{"formula": "SiHBr(a) → SiBr(a) + H(a) on the Si-terminated (101̄2) face of NbSi₂", "xc": "RPBE//rev-vdW-DF2", "remark": "not checked against measurements", "reaction energy with each species adsorbed separately [eV]": -0.44}
{"formula": "monoclinic HfO₂(1̄11) hydroxylated to 2.3 bridged and 2.3 terminal OH groups/nm²", "case": "Hf atom (in C9H17HfN2O3; bonded to 2 N and 3 C, and to 2 O of the surface) of the adsorbed product of the step O-Hf(C5H5)(NMe2)2* + O3 → O-Hf(NMe2)2(C5H5O3)* (earlier: HfCp(NMe2)3 binds at O-H and loses NMe2 as HNMe2), surface coverage 0.76 nm⁻²", "xc": "r2SCAN ΔSCF on r2SCAN+rVV10 geometries", "remark": "its lab check passed, but had no case like this; its calibration, in a metal, may not carry over; the product may have lower forms; less sure for a transition metal in a compound", "Hf 4f7/2 core-level binding energy (CLBE, from the surface's pre-adsorption vacuum level, aligned to one measured peak) [eV]": 20.76}